Simulation summary

formula  symmetry  functional  remark  result
Al19 Ga2 La1 Na2 Ni1 O35  P-1, #2  r2SCAN  -  largest local moment 1.62 μB; saturation magnetization 0.00 T; E(lowest non-FM order) − E(FM) -2.2 meV per magnetic atom
Ni2AlSe4  P-3m1  r²SCAN+rVV10  the magnetic order is undecided  largest local moment 1.20 μB; saturation magnetization 0.07 T; absolute value of the spin polarization at EF 70 %
Al7 Fe1 Mo8 O24  Pm, #6  r²SCAN+U  -  largest local moment 3.70 μB; saturation magnetization 0.00 T; E(lowest non-FM order) − E(FM) -106 meV per magnetic atom
Pt1 V2  Cmcm, #63  r2SCAN  -  largest local moment 1.07 μB; saturation magnetization 0.00 T; absolute value of the spin polarization at EF 0.00 %; E(lowest non-FM order) − E(FM) -22 meV per magnetic atom
S36 V19  P1, #1  r2SCAN  -  largest local moment 1.73 μB; saturation magnetization 0.27 T; absolute value of the spin polarization at EF 100 %; E(lowest non-FM order) − E(FM) 7.2 meV per magnetic atom
Co4 Pt3  Cmmm, #65  r2SCAN  -  largest local moment 2.18 μB; saturation magnetization 1.16 T; absolute value of the spin polarization at EF 62 %; E(lowest non-FM order) − E(FM) 7 meV per magnetic atom
Magnéli phase Ti₆O₁₁  -  r²SCAN+U  -  largest local moment 0.58 μB; saturation magnetization 0.00 T; E(lowest non-FM order) − E(FM) -3 meV per magnetic atom
Ag2Ru2O7  Imma  r2SCAN  the magnetic order is undecided  largest local moment 0.96 μB; saturation magnetization 0.11 T; absolute value of the spin polarization at EF 13 %
Ca5 Ge6 La5  Amm2, #38  r2SCAN  -  largest local moment 0.06 μB; saturation magnetization 0.03 T; absolute value of the spin polarization at EF 87 %
Fe1 H5 Zr2  P4/ncc, #130  r2SCAN  -  largest local moment 1.64 μB; saturation magnetization 0.00 T; absolute value of the spin polarization at EF 0.00 %; E(lowest non-FM order) − E(FM) -66 meV per magnetic atom
Co4 Fe7 V1  Immm, #71  r2SCAN  -  largest local moment 3.02 μB; saturation magnetization 2.07 T; absolute value of the spin polarization at EF 31 %
Ni2 O14 Re2 Te1 Ti1  P3, #143  r²SCAN+U+rVV10  the magnetic order is undecided  largest local moment 1.72 μB; saturation magnetization 0.00 T; E(lowest non-FM order) − E(FM) -1.5 meV per magnetic atom